DFT results

Crystal & Symmetry & Functional & Remark & Result \\
\hline
V6Ni16Si7 G-phase & - & r2SCAN & - & highest phonon frequency 493 cm-1; mean phonon frequency 241 cm-1; Debye temperature of the mean phonon frequency 463 K; widest phonon gap 66 cm-1; zero point energy 44.9 meV/atom; isochoric specific heat at 298 K 0.443 J/(g K) \\
BiI2Br & C2/m, no. 12 & r2SCAN+rVV10 & - & highest phonon frequency 165 cm-1; highest longitudinal phonon frequency at gamma 165 cm-1; mean phonon frequency 78 cm-1; Debye temperature of the mean phonon frequency 149 K; widest phonon gap 0 cm-1; zero point energy 14.4 meV/atom \\
Bi4V2O11 & Cm, no. 8 & r2SCAN & - & highest phonon frequency 974 cm-1; highest longitudinal phonon frequency at gamma 959 cm-1 \\
Ba3SnP3 & P21/c, no. 14 & r2SCAN+rVV10 & - & highest phonon frequency 339 cm-1; highest longitudinal phonon frequency at gamma 339 cm-1; mean phonon frequency 138 cm-1; Debye temperature of the mean phonon frequency 264 K; widest phonon gap 35 cm-1; zero point energy 25.6 meV/atom \\
spinel ZnAl2S4 & - & r2SCAN & - & highest phonon frequency 478 cm-1; highest longitudinal phonon frequency at gamma 478 cm-1; mean phonon frequency 263 cm-1; Debye temperature of the mean phonon frequency 504 K; widest phonon gap 0 cm-1; zero point energy 48.8 meV/atom \\
MgGa2TeSe3 & P1, no. 1 & r2SCAN+rVV10 & - & highest phonon frequency 307 cm-1; highest longitudinal phonon frequency at gamma 307 cm-1; mean phonon frequency 162 cm-1; Debye temperature of the mean phonon frequency 310 K; widest phonon gap 23 cm-1; zero point energy 30.1 meV/atom \\
CoMn2O6 & C2/m, no. 12 & r2SCAN+U+rVV10 & - & highest phonon frequency 703 cm-1; highest longitudinal phonon frequency at gamma 703 cm-1; mean phonon frequency 447 cm-1; Debye temperature of the mean phonon frequency 858 K; widest phonon gap 0 cm-1; zero point energy 83.2 meV/atom \\
CaZrRuO6 & P-31c, no. 163 & r2SCAN & may be too low, without LO-TO splitting & highest phonon frequency 691 cm-1 \\
K3MoO(SH)S3 & Pmn21 & r2SCAN+rVV10 & - & highest phonon frequency 2630 cm-1; mean phonon frequency 294 cm-1; Debye temperature of the mean phonon frequency 564 K; widest phonon gap 1732 cm-1; zero point energy 54.7 meV/atom; isochoric specific heat at 298 K 0.598 J/(g K) \\
BaSbTe2F & P4/nmm, no. 129 & r2SCAN+rVV10 & has imaginary modes; may be too low, without LO-TO splitting & highest phonon frequency 332 cm-1 \\
Ba6Mg7H26 & Immm, no. 71 & r2SCAN & - & highest phonon frequency 1406 cm-1; mean phonon frequency 646 cm-1; Debye temperature of the mean phonon frequency 1239 K; widest phonon gap 14 cm-1; zero point energy 120.1 meV/atom; isochoric specific heat at 298 K 0.490 J/(g K) \\
BiN2F3 & P21/m, no. 11 & r2SCAN+rVV10 & - & highest phonon frequency 2406 cm-1 \\
MnRhP & P-62m & r2SCAN & - & highest phonon frequency 410 cm-1; mean phonon frequency 206 cm-1; Debye temperature of the mean phonon frequency 396 K; widest phonon gap 38 cm-1; zero point energy 38.4 meV/atom; isochoric specific heat at 298 K 0.360 J/(g K) \\
HP2-SiS2 & - & r2SCAN & - & highest phonon frequency 626 cm-1; highest longitudinal phonon frequency at gamma 626 cm-1; mean phonon frequency 306 cm-1; Debye temperature of the mean phonon frequency 586 K; widest phonon gap 46 cm-1; zero point energy 56.8 meV/atom \\
CaZnPF & P4/nmm, no. 129 & r2SCAN & - & highest phonon frequency 431 cm-1; highest longitudinal phonon frequency at gamma 431 cm-1; mean phonon frequency 212 cm-1; Debye temperature of the mean phonon frequency 407 K; widest phonon gap 0 cm-1; zero point energy 39.5 meV/atom \\
Nb5B6 & Cmmm, no. 65 & r2SCAN & - & highest phonon frequency 752 cm-1; mean phonon frequency 419 cm-1; Debye temperature of the mean phonon frequency 803 K; widest phonon gap 148 cm-1; zero point energy 77.9 meV/atom; isochoric specific heat at 298 K 0.366 J/(g K) \\